DFT results

Mn3Sb2O4I4 in Cmce by r²SCAN+U+rVV10 => electron effective mass m* 1.90 mₑ
Tl3CrS3 in P21/m by r²SCAN+rVV10 => calculated band-gap energy 0.50 eV
SrAu4Ge3 in P4/mmm by r²SCAN => principal component of the electric field gradient at the strontium site -1.87 ×10²¹ V/m², Sr-site field-gradient asymmetry parameter 0.00, absolute value of eQV_zz/h at the strontium nucleus 13.8 MHz, highest NQR transition frequency for Sr 2.30 MHz
HfZr3Sb2P2 in P3m1 by r²SCAN => DOS at EF with SOC 0.24 per eV per atom
Y3Fe2Co6Ni in R-3m by r²SCAN (remark: metallic, and in good metals electrons carry most of the heat) => B/G 2.86, longitudinal speed of sound 4.93 km/s, shear wave velocity 2.41 km/s, average acoustic velocity 2.70 km/s, Debye temperature θD 327 K, amorphous limit of the lattice thermal conductivity 0.90 W/(m K)
C14H18Cl2N6O6Pd in P-1 by r²SCAN+rVV10 => stiffness matrix element C45 -2.2 GPa, stiffness matrix element C46 -0.3 GPa, stiffness matrix element C56 2.0 GPa
Ce2PuO4Te in P4/mmm by r²SCAN+U => Ce magnetic moment 0.80 μB, Pu magnetic moment 3.97 μB, O magnetic moment -0.04 μB
K2NaNpF6 in P21/c by r²SCAN+U => K 3p PDOS per atom integrated over occupied states 6.0, occupied K 3p band center relative to the valence band maximum -14.42 eV, Np 6d PDOS per atom integrated over occupied states 0.9, occupied Np 6d band center relative to the valence band maximum -6.20 eV, Np 5f PDOS per atom integrated over occupied states 4.2, occupied Np 5f band center relative to the valence band maximum -0.27 eV
BaMg2Si2 in P4/nmm by r²SCAN => closest Si–Si contact distance 2.44 Å, nearest-neighbour bond length d(Mg–Si) 2.71 Å, nearest-neighbour bond length d(Ba–Si) 3.48 Å, nearest-neighbour bond length d(Ba–Mg) 3.52 Å
Zr4Ga2CN in P-3m1 by r²SCAN => bulk modulus 144 GPa
PrIr2Ge2 in P4/nmm by r²SCAN => σ_abs/V for a small spherical nanoparticle in water at λ = 400–700 nm 18 μm²/μm³, σ_abs/V for a small spherical nanoparticle in water at λ = 700–1350 nm 5.4 μm²/μm³
Ni10GeB3 in Fm-3m by r²SCAN => Bader partial charge averaged over Ni sites 0.06 e, Bader partial charge averaged over Ge sites 0.32 e, Bader partial charge averaged over B sites -0.31 e
Ca2Ni3Cu in R-3m by r²SCAN => σ_abs/V for a small spherical nanoparticle in water at λ = 400–700 nm 22 μm²/μm³, σ_abs/V for a small spherical nanoparticle in water at λ = 700–1350 nm 4.8 μm²/μm³
NbMnGe in I4/mmm by r²SCAN => magnetization 0.66 T, Fermi-level spin polarization 8 %
Ca3In2Ga in P-3m1 by r²SCAN => E_form -0.53 eV atom⁻¹
Y2MgSi2 in P4/mbm by r²SCAN => average interband dielectric loss factor ε″ over the 800–2500 nm band 17
Sc4Co2CuGa in R-3m by r²SCAN => Co magnetic moment 1.52 μB, Cu magnetic moment -0.04 μB, Ga magnetic moment 0.03 μB
SrMgNi8Sn4 in I422 by r²SCAN => ε2 at 0.5 eV excluding the intraband (Drude) term 76, ε2 at 0.75 eV excluding the intraband (Drude) term 41, ε2 at 1 eV excluding the intraband (Drude) term 35, ε2 at 1.25 eV excluding the intraband (Drude) term 23, ε2 at 1.5 eV excluding the intraband (Drude) term 17, ε2 at 2 eV excluding the intraband (Drude) term 11
La2Pd5Pt5 in Pmmm by r²SCAN => bandwidth of hyperbolic dispersion 0.00 eV, average interband dielectric loss factor ε″ over the 800–2500 nm band 32
InGaI2 in R-3m by r²SCAN+rVV10 => calculated band-gap energy 1.25 eV
Cu2CdSiS4 in I-42m by HSE06 => calculated band-gap energy 2.31 eV [measured: Cu2CdSiS4 (wurtz-stannite, Pmn21): band gap = 2.45 eV (300 K, indirect)]
PuCuIn5 in P4/mmm by r²SCAN => ⟨V_Bader⟩(Pu) 22.7 Å3, ⟨V_Bader⟩(Cu) 16.5 Å3, ⟨V_Bader⟩(In) 24.7 Å3
YAgP2Se6 in P-31c by r²SCAN+rVV10 => nearest-neighbour bond length d(P–Se) 2.19 Å, nearest-neighbour bond length d(Y–Se) 2.86 Å, nearest-neighbour bond length d(Ag–Se) 2.90 Å
Sc5IrCu4 in P4/mmm by r²SCAN => stiffness matrix element C11 162 GPa, stiffness matrix element C12 85.2 GPa, stiffness matrix element C13 78.9 GPa, stiffness matrix element C33 161 GPa, stiffness matrix element C44 56.0 GPa, stiffness matrix element C66 54.6 GPa
NbCoIr2 in Amm2 by r²SCAN => Nb-4d N(EF) per eV per Nb atom 0.22, Co-3d N(EF) per eV per Co atom 0.48, Ir-5d N(EF) per eV per Ir atom 0.35
MgAl6O10 in Cm by r²SCAN => B/G 1.86, longitudinal speed of sound 9.85 km/s, shear wave velocity 5.51 km/s, average acoustic velocity 6.14 km/s, Debye temperature θD 868 K, amorphous limit of the lattice thermal conductivity 2.6 W/(m K)
GdYO2S in P3m1 by r²SCAN => ⟨V_Bader⟩(Gd) 15.1 Å3, ⟨V_Bader⟩(Y) 13.1 Å3, ⟨V_Bader⟩(O) 14.4 Å3, ⟨V_Bader⟩(S) 27.0 Å3
Nb3MoGa in Imma by r²SCAN => σ_abs/V for a small spherical nanoparticle in water at λ = 400–700 nm 9.6 μm²/μm³, σ_abs/V for a small spherical nanoparticle in water at λ = 700–1350 nm 3.0 μm²/μm³
SrCuSF in P4/nmm by r²SCAN => absolute value of eQV_zz/h at the copper nucleus 2.43 MHz, highest NQR transition frequency for Cu 1.22 MHz, principal component of the electric field gradient at the sulfur site -0.45 ×10²¹ V/m², S-site field-gradient asymmetry parameter 0.00, absolute value of eQV_zz/h at the sulfur nucleus 0.748 MHz, highest NQR transition frequency for S 0.374 MHz
BeAl2S4 in I-42m by r²SCAN => energy above the hull (EAH) 0.0 meV/atom, cohesive energy Ec 4.51 eV atom⁻¹, ρ 2.36 g/cm3
ScHf2ZrAs4 in P2/m by r²SCAN (remark: metallic, and in good metals electrons carry most of the heat) => B/G 1.76, longitudinal speed of sound 5.07 km/s, shear wave velocity 2.88 km/s, average acoustic velocity 3.20 km/s, Debye temperature θD 351 K, amorphous limit of the lattice thermal conductivity 0.82 W/(m K)
AgMn5Cl12 in C2/m by HSE06 => largest unsigned sphere-projected magnetic moment among manganese sites 4.50 μB, largest unsigned sphere-projected magnetic moment among silver sites 0.41 μB, largest unsigned sphere-projected magnetic moment among chlorine sites 0.19 μB